[HSE06] Ag-Al-Ga compound Ag9Al5Ga in R3 (remark: doubtful): density of states within about 0.4 eV of the Fermi level = 0.228 states/eV per atom